NaLiGe4O9 (Pca21); r2SCAN; hull distance: 0.0 meV atom⁻¹; atomization energy per atom: 4.84 eV/atom; density ρ: 4.43 g/cm³
Ti5Nb3 (Pmm2); r2SCAN; plasma frequency: 3.92 eV; root-mean-square Fermi velocity: 3.01 ×10⁵ m/s; ρ_0 × λ: 10.2 ×10⁻¹⁶ Ω m²; minimum unscreened plasma frequency: 2.33 eV; largest principal plasma frequency: 4.62 eV; resistivity × MFP along the best axis: 7.54 ×10⁻¹⁶ Ω m²
V2Zn (Fmmm); r2SCAN; mean ε2 over 800–2500 nm (interband only, no Drude term): 40
Rb2LiPO4 (Cmc21); HSE06; calculated E_g^dir: 6.38 eV; calculated energy gap including spin-orbit interaction: 6.35 eV
4H-SnS2; r2SCAN+rVV10; K_0: 36 GPa [experiment: SnS2 (berndtite, P-3m1): bulk modulus = 29 GPa (single crystal, isothermal, linear P-V fit to 5 GPa, static compression)]
Cu6GaSi (P-6m2); r2SCAN; average volume of copper atoms by Bader partitioning: 11.5 Å3; average volume of gallium atoms by Bader partitioning: 12.5 Å3; average volume of silicon atoms by Bader partitioning: 13.7 Å3
LaMgRu (P-62m); r2SCAN; Re(ε) at 633 nm: -7.0; dielectric loss factor ε″ at 633 nm wavelength: 29
AgAuF5 (C2/c); r2SCAN+rVV10; K_0: 36 GPa
Y7Ir2Te2 (Imm2); r2SCAN; K_0: 68 GPa
RaThN2 (P63/mmc); r2SCAN; mean Bader effective charge Q_B of Ra: 1.33 e; mean Bader effective charge Q_B of Th: 2.36 e; mean Bader effective charge Q_B of N: -1.85 e
CeMo2O8 (P-3m1); r2SCAN+rVV10; electron DOS mass m_de: 46 m_0; effective density of states for electrons at T = 300 K: 7.8e+21 cm^-3; ΔE to next CB: 0.06 eV; m_h*: 3.6 m_0; DOS effective mass m*_DOS (holes): 11 m_0; N_V (300 K): 9.4e+20 cm^-3
KEu2F8 (C2/m); r2SCAN; mean atomic volume: 14 Å3/atom